Simulation summary

formula	symmetry	system	method	remark	result	experiment
Mg2CdZn2Se5	R3m	-	r²SCAN+D3(BJ)-ATM	-	formation energy -1.0 eV per atom	-
ordered Ba0.75Ca0.25Mg	No. 123	In atom occupying a Mg lattice site (9-fold site), 1 of 16 replaced	hybrid DFT (HSE06)	-	substitution energy -0.9 eV	-
Hf4MnRh3	No. 123	(110) surface plane, 4.5 Å thick layer	hybrid DFT (HSE06)	doubtful	work function 3.9 eV	-
Zr5Ir3	No. 193	-	r²SCAN+rVV10	-	density of states within about 0.4 eV of the Fermi level 0.803 states/eV per atom	-
ordered Sr1.5Ca0.5Zn	No. 99	(110) surface plane, 5.4 Å thick layer	r²SCAN+SOC	doubtful: it includes the strain energy of another functional's geometry	surface energy 0.5 J/m²	-
YAlN2	Pna21	(100) surface, 11.9 Å film	hybrid DFT (HSE06)	-	calculated band gap 2.3 eV	-
Sc3AgAl3Ge2	No. 189	(10-10) surface plane, 11.7 Å thick layer	DFT-PBEsol	-	calculated band gap 0.0 eV	-
cristobalite-type GeO2	No. 92	Nb atom occupying a Ge lattice site, 1 of 8 replaced	vdW-DF3-opt1	-	calculated widest gap near the Fermi level 3.234 eV; calculated gap between filled and empty levels 0.000 eV	undoped GeO2 (rutile, P42/mnm): band gap = 4.68 eV
Ba2Pt2Al	No. 166	-	SevenNet-0 (machine-learned potential)	without LO-TO splitting	highest zone-center phonon frequency 276 cm⁻¹	-
MgY2Rh4P3	No. 21	Hf atom occupying an Y lattice site, 1 of 6 replaced	rev-vdW-DF2	-	density of states within about 0.4 eV of the Fermi level 0.452 states/eV per atom	-
UIr3B2	No. 191	Rh atom occupying an Ir lattice site, 1 of 18 replaced	DFT (LDA)	doubtful: it includes the strain energy of another functional's geometry	substitution energy -0.2 eV	-
Ge9C	No. 160	(11-20) surface plane, 7.8 Å thick layer	vdW-DF3-opt2	doubtful: it includes the strain energy of another functional's geometry	surface energy 0.9 J/m²	-
CrAl	No. 129	neutral H at an interstitial site, supercell of 32 atoms	v2-sregTM	-	density of states within about 0.4 eV of the Fermi level 0.501 states/eV per atom	-
Ga4Al2P3Sb3	P3m1	Zn substituting for Ga (site 4 of 4), 1 in 12	DFT (r2SCAN)	doubtful	net spin moment of the cell 0.108 μB; largest spin moment on one atom 0.016 μB	-
Y3VO6	No. 148	-	hybrid DFT (HSE06)	-	calculated gap between filled and empty levels 3.011 eV; largest spin moment on one atom 1.870 μB	-
ordered Sn0.4Ge0.2Si0.4	No. 12	-	DFT-PBEsol	doubtful	density of states within about 0.4 eV of the Fermi level 0.181 states/eV per atom	-
Sc6GeS5	No. 12	P atom occupying a S lattice site (site 3 of 3), 1 of 20 replaced	BEEF-vdW	-	density of states within about 0.4 eV of the Fermi level 0.465 states/eV per atom	-
TaNbAsP	No. 1	neutral As-on-P antisite (site 1 of 2), supercell of 24 atoms	DFT (r2SCAN)	-	density of states within about 0.4 eV of the Fermi level 0.195 states/eV per atom	-
Zr4SnSe10	-	neutral Se vacancy (site 4 of 5) in a sheet, supercell of 30 atoms	DFT (r2SCAN)	-	height between the outermost atoms 3.800 Å; mean outward shift of the defect site's first shell of neighbours 0.167 Å; largest shift of a host atom 0.442 Å	-
Mg2STe	R3m	(11-20) surface, 6.4 Å film	r²SCAN+D4+SOC	-	electron affinity 2.9 eV	-
ZrNi6Si4	P-6m2	-	DFT (LDA)	doubtful: it includes the strain energy of another functional's geometry	formation energy -0.7 eV per atom	-
YCo2Ge2	P4/nmm	(100) surface, 8.0 Å film	HSEsol	doubtful: it includes the strain energy of another functional's geometry	surface energy 1.8 J/m²	-
1T-TaS2	-	-	DFT (r2SCAN)	-	density of states within about 0.4 eV of the Fermi level 0.452 states/eV per atom	-
TaNbN	No. 164	W atom occupying a Nb lattice site, 1 of 8 replaced	r²SCAN+SOC	-	density of states within about 0.4 eV of the Fermi level 0.439 states/eV per atom	-